MnFeCoNi (I-4m2), at 12 GPa | PBEsol | change in cell volume -4.381 %
Fe5B2Si (I4/mcm), at 9 GPa | PBEsol | change in cell volume -3.814 %
Sr2OTe (P4/nmm), P = 6 GPa | HSE06 | change in cell volume -9.769 %
BaAg2CuF8 (I-4), P = 5 GPa | r²SCAN | change in cell volume -6.278 %